DFT results

GaAuZr (#187), DFT-r2SCAN optimised crystal structure | hybrid DFT (HSE06) | average Fermi velocity 4.39 ×10⁵ m/s
Ni3Mg2Si (#166), DFT-r2SCAN optimised crystal structure | LAK | average Fermi velocity 4.82 ×10⁵ m/s
In11Ni6La5 (#65), r²SCAN meta-GGA geometry, axes labelled b, a, c from longest to shortest | hybrid DFT (HSE06) | average Fermi velocity 4.37 ×10⁵ m/s
K2Cs (#194), DFT-r2SCAN optimised crystal structure | r2SCAN+SOC | average Fermi velocity 5.73 ×10⁵ m/s
Sn2Cu5Te7 (#5), r2SCAN-relaxed structure, b < c < a | DFT (PBEsol) (remark: without dispersion, so weakly bound layers or chains may lie too far apart) | average Fermi velocity 4.74 ×10⁵ m/s
Au2SrGe2 (#139), DFT-r2SCAN optimised crystal structure | DFT (PBEsol) | average Fermi velocity 9.23 ×10⁵ m/s
Y3Rh3Ga8 (Immm), r2SCAN structure, axes a < b < c | DFT (PBEsol) | average Fermi velocity 3.71 ×10⁵ m/s
LaRh6Ge4 (P-6m2), r2SCAN structure | DFT (r2SCAN) | average Fermi velocity 4.49 ×10⁵ m/s
Sn6Au4K (#70), relaxed using the r2SCAN functional, a the shortest axis and c the longest | DFT (PBEsol) | average Fermi velocity 6.45 ×10⁵ m/s
Chevrel-phase Mo6YS8, DFT-r2SCAN optimised crystal structure | DFT (r2SCAN) | average Fermi velocity 2.05 ×10⁵ m/s
Cu8Cs3Se6 (#12), r2SCAN-relaxed structure, b < c < a | hybrid DFT (HSE06) | average Fermi velocity 3.18 ×10⁵ m/s
ZrW2 (Fd-3m), r2SCAN structure | DFT (r2SCAN) | average Fermi velocity 6.74 ×10⁵ m/s